First-principles data

* holmium pentaphosphide (HoP5) (P21/m, no. 11): r²SCAN mean Bader charge (Ho) 1.82 e, mean Bader charge (P) -0.36 e
* Na3La2NpS6 (C2/m, no. 12): r²SCAN+rVV10 mean Bader charge (Na) 0.86 e, mean Bader charge (La) 1.90 e, mean Bader charge (Np) 1.88 e, mean Bader charge (S) -1.38 e